Calculated properties

DFT-r2SCAN predicts that a Ga atom (bonded to 4 O; 2.34 Å from the defect) at interstitial H (charge +1; as a hydroxyl; nearest metals Ga at 2.3 Å, Ga at 2.5 Å, Ga at 2.6 Å, In at 2.8 Å and In at 2.9 Å) in amorphous In-Ga-O with In:Ga = 1:2 (remark: not checked against measurements; a learned potential made the glass; without the cell's charged background, about 0.2 eV higher per unit of positive charge; with the core hole its sign may differ) has an initial-state Ga 1s binding-energy shift (relative to its element's mean in the defect-free film) of 0.12 eV and an initial-state Ga 1s binding-energy shift (relative to the same atom without the defect) of 0.21 eV.

DFT-r2SCAN predicts that a Ga atom (neighbours O at 1.90, 1.93 and 1.99 Å; H at 1.51 Å; nearest metal Ga at 2.94 Å; 1.51 Å from the defect) at an O vacancy holding one H (charge +1; as H on metal; the missing O was bonded to 3 Ga; nearest metals Ga at 1.6 Å, Ga at 2.8 Å, Ga at 3.0 Å, Ga at 3.1 Å and Ga at 3.3 Å) in amorphous Ga2O3 (remark: not checked against measurements; a learned potential made the glass; without the cell's charged background, about 0.2 eV higher per unit of positive charge; with the core hole its sign may differ) has an initial-state Ga 1s binding-energy shift (relative to its element's mean in the defect-free film) of 0.44 eV and an initial-state Ga 1s binding-energy shift (relative to the same atom without the defect) of 0.17 eV.

DFT-r2SCAN gives a Ga atom (bonded to 4 O; 3.88 Å from the defect) at an O vacancy (charge +2; the missing O was bonded to 3 Ga; nearest metals Ga at 2.1 Å, Ga at 2.3 Å, Ga at 2.7 Å, Ga at 2.7 Å and Ga at 3.8 Å) in amorphous In-Ga-O with In:Ga = 1:5 (remark: not checked against measurements; a learned potential made the glass; without the cell's charged background, about 0.2 eV higher per unit of positive charge; with the core hole its sign may differ) an initial-state Ga 1s binding-energy shift (relative to its element's mean in the defect-free film) of -0.35 eV and an initial-state Ga 1s binding-energy shift (relative to the same atom without the defect) of -0.04 eV.

DFT-r2SCAN gives a Ga atom (neighbours O at 1.84, 1.85 and 1.91 Å; H at 1.57 Å; nearest metal Zn at 2.96 Å; 1.57 Å from the defect) at interstitial H (charge -1; as H on metal; nearest metals Ga at 1.6 Å, Ga at 2.7 Å, Zn at 2.8 Å, Zn at 3.0 Å and Ga at 3.0 Å) in amorphous Ga-Zn-O with Ga:Zn = 2:1 (remark: not checked against measurements; a learned potential made the glass; usually not the lowest form at this charge; includes a lasting rearrangement of the glass; without the cell's charged background, about 0.2 eV higher per unit of positive charge; with the core hole its sign may differ) an initial-state Ga 1s binding-energy shift (relative to its element's mean in the defect-free film) of -0.31 eV and an initial-state Ga 1s binding-energy shift (relative to the same atom without the defect) of -0.23 eV.

DFT-r2SCAN predicts that a Ga atom (bonded to 5 O; 3.31 Å from the defect) at an O vacancy with one H 5.5 Å away (charge +1; as H on metal; the missing O was bonded to 1 In and 2 Ga; the metals nearest to the vacant site are Ga at 1.8 Å, Ga at 2.1 Å, In at 2.3 Å, Ga at 2.8 Å and Ga at 3.3 Å) in amorphous In-Ga-Zn oxide (In:Ga:Zn = 2:3:1) (remark: not checked against measurements; a learned potential made the glass; without the cell's charged background, about 0.2 eV higher per unit of positive charge; with the core hole its sign may differ) has an initial-state Ga 1s binding-energy shift (relative to its element's mean in the defect-free film) of -0.04 eV and an initial-state Ga 1s binding-energy shift (relative to the same atom without the defect) of 0.07 eV.

DFT-r2SCAN predicts that a Ga atom (bonded to 4 O; 3.89 Å from the defect) at an O vacancy holding one H (charge -1; as H on metal; the missing O was bonded to 2 Ga and 1 Zn; nearest metals Ga at 1.6 Å, Ga at 1.6 Å, Zn at 2.3 Å, Ga at 2.9 Å and Ga at 3.1 Å) in amorphous Ga-Zn-O with Ga:Zn = 5:1 (remark: not checked against measurements; a learned potential made the glass; metals trap two of the electrons; without the cell's charged background, about 0.2 eV higher per unit of positive charge; with the core hole its sign may differ) has an initial-state Ga 1s binding-energy shift (relative to its element's mean in the defect-free film) of 0.10 eV and an initial-state Ga 1s binding-energy shift (relative to the same atom without the defect) of 0.00 eV.